Simulation summary

monoclinic F10Hg2MnNi (P2_1/c) / PBE+U / magnetization M: 0.36 μ_B/atom
trigonal Bi2Mg3 / HSE06 hybrid DFT / calculated smallest direct gap: 0.308 eV
ScNiP (Pnma) / DFT (PBE) / volume: 14.1 Å³ per atom
tetragonal AsMgNa (P4/nmm), ε_biax = +1.2% in the (001) plane / PBE0@PBE / calculated smallest direct gap: 2.240 eV